Within r2SCAN meta-GGA, the (101̄1) facet of GeSb₂Te₄ (GST124) (space group No. 166) (11.3 Å thick film) is found to have a work function of 4.92 eV.

The (112̄0) facet of ScAlO₃ (scandium aluminate) (space group No. 160) (11.2 Å thick film) was studied in DFT (PBEsol), where its ionization energy equals 6.36 eV.

Within r2SCAN meta-GGA, PdGa₅ (space group No. 140) (remark: doubtful) is found to have a density of states within about 0.4 eV of the Fermi level of 0.214 states/eV per atom.

Within DFT (PBE), neutral v_Ni in L12 PtNi₃ (32 atoms/cell) is found to have a mean outward shift of the defect site's first shell of neighbours of -0.020 Å and a largest shift of a host atom of 0.040 Å.

Within DFT (PBE), Te2As2S (space group C2/m) is found to have a lowest optical phonon at the zone centre (negative if imaginary) of -121.9 cm⁻¹.

Within PBE+D3(BJ), a 2D form of Zn₂GeP₂Cl₂ (space group No. 5) (number of layers: 2) (remark: doubtful) is found to have an ionization energy of 4.05 eV.

Within r2SCAN meta-GGA, neutral v_Pd (next to 2 Pd, 2 Pt and 6 Si) in PtPd₂NiSi₄ (space group No. 6) (32-atom simulation cell, with respect to the elemental phases) is found to have a defect formation energy of 2.15 eV.

Zr_Nb (next to 2 As and 4 P) in TaNbAsP (space group No. 8) (doped with 25% zirconium, biaxially strained by -0.75% in the ordered crystal's own (010) plane) was studied in DFT (PBE) (remark: doubtful), where its density of states within about 0.4 eV of the Fermi level equals 0.330 states/eV per atom.